Calculated properties

With r2SCAN meta-GGA, we obtain for Ba15EuSc16O40 in Pm an average volume per atom of 15.6 Å^3/atom.
With r2SCAN meta-GGA, we obtain for the (001) surface of Ca2HfO4 in P4122 a surface formation energy of 1.11 J m-2.
Calculations on potassium plumbite (K2PbO2) in P-1, #2 with r2SCAN meta-GGA yield an average volume per atom of 22.5 Å^3/atom.
With r2SCAN+rVV10, we obtain for a (100) slab of germanium(IV) sulfide (GeS2) in I-43m, #217 an ionisation energy of 6.46 eV.